Calculations on a C atom (in C3H7AlO; bonded to 3 H and C; one of 2 alike) of the adsorbed product of the step O-AlMe(OiPr)* + H → O-Al(OiPr)* + CH4 (earlier: AlMe2(OiPr) monomer binds at O-H and loses Me as CH4) on (101) face of alpha-cristobalite SiO2 carrying 4.9 hydroxyls per square nanometre as single silanols (areal coverage of 0.61 per square nanometer) with r2SCAN ΔSCF on r2SCAN+rVV10 geometries (remark: not checked against measurements; the product may have lower forms) yield a C 1s core-level shift with respect to C bound to 3 H and one C in gas-phase dimethylaluminum isopropoxide (DMAI) of -0.36 eV, an initial-state part of the C 1s shift (relative to C bonded to 3 H and C in gaseous AlMe2(OiPr)) of 0.36 eV and a final-state (screening) part of the C 1s shift (relative to C bonded to 3 H and C in gaseous AlMe2(OiPr)) of -0.72 eV.